1. KBiCu2F8 [I422]: r²SCAN shear modulus 21.5 GPa, Young's modulus 57.9 GPa, Poisson ratio 0.35, density 5.15 g/cm³, hydrostatic bulk modulus 61.3 GPa, universal anisotropy index 0.57
2. Cs2MgH4 [I4/mmm]: r²SCAN shear modulus 12.1 GPa, Young's modulus 29.3 GPa, Poisson ratio 0.22, density 3.57 g/cm³, hydrostatic bulk modulus 17.0 GPa, universal anisotropy index 1.7
3. ordered Ba0.25Sr0.75CoO3 [P1]: r2SCAN+U shear modulus 42.5 GPa, Young's modulus 110 GPa, Poisson ratio 0.29, density 5.48 g/cm³, hydrostatic bulk modulus 86.8 GPa, universal anisotropy index 1.6
4. BaCaAu2Zn2 [P-3m1]: r²SCAN shear modulus 12.3 GPa, Young's modulus 34.1 GPa, Poisson ratio 0.39, density 7.89 g/cm³, hydrostatic bulk modulus 46.1 GPa, universal anisotropy index 0.42
5. La2Ni2Si [Immm]: r²SCAN shear modulus 21.5 GPa, Young's modulus 58.5 GPa, Poisson ratio 0.36, density 7.03 g/cm³, hydrostatic bulk modulus 64.9 GPa, universal anisotropy index 1.5
6. NiCo5Se8 [F-43m]: r²SCAN shear modulus 43.3 GPa, Young's modulus 112 GPa, Poisson ratio 0.29, density 6.74 g/cm³, hydrostatic bulk modulus 90.0 GPa, universal anisotropy index 0.06
7. Ta2Fe3Co [R-3m]: r²SCAN shear modulus 83.9 GPa, Young's modulus 221 GPa, Poisson ratio 0.32, density 12.4 g/cm³, hydrostatic bulk modulus 204 GPa, universal anisotropy index 0.43
8. Ca3CoN3 [P6_3/m]: r²SCAN shear modulus 51.7 GPa, Young's modulus 129 GPa, Poisson ratio 0.25, density 3.33 g/cm³, hydrostatic bulk modulus 84.0 GPa, universal anisotropy index 0.05